- monoclinic OsSe6 (C2/m): r2SCAN+rVV10 volume 22.5 Å³ per atom
- monoclinic H3KLi2O3 (P2_1/m): r2SCAN+rVV10 bulk modulus 39 GPa
- cubic CuFe5O8 (F-43m): r2SCAN+U volume 10.7 Å³ per atom
- hexagonal GeMn3Zr2 (11-20) (P6_3/mmc): r²SCAN surface energy 1.72 J/m²
- rhombohedral NbO2Sr (R-3): r²SCAN density 5.83 g/cm³, energy above competing phases 276 meV/atom, cohesive energy 5.89 eV/atom, states at Fermi level 0.17 per eV per atom
- Y4C2SBrCl (P63mc): r²SCAN density 4.34 g/cm³, energy above competing phases 16 meV/atom, cohesive energy 5.75 eV/atom
- trigonal AgAsHgK2Se (P-3m1): r2SCAN+rVV10 density 5.41 g/cm³, energy above competing phases 43 meV/atom, cohesive energy 2.55 eV/atom, states at Fermi level 0.02 per eV per atom
- rhombohedral BCo2PSe6 (R3): r2SCAN+rVV10 net magnetic moment 0.00 μB per atom
- tetragonal Li15PdTe8 (P4_2/mcm), double counting: fixed, bands: r2scan, kelvin: 600: r2SCAN+DMFT at 600 K with a fixed double counting magnetic ions' share of the states at the poorer edge of the gap by DMFT, taken as 0 if there is no gap or a wide band sets it 0.00 %
- orthorhombic FMnO (Pmmn): r2SCAN+rVV10 (remark: the magnetic order is undecided) net magnetic moment 0.00 μB per atom
- monoclinic GaMn2Na2Te5 (10-1) (C2): r²SCAN surface energy 0.27 J/m²
- tetragonal Cu2N4SiSn3 (P-42_1m): r2SCAN+rVV10 volume 18.0 Å³ per atom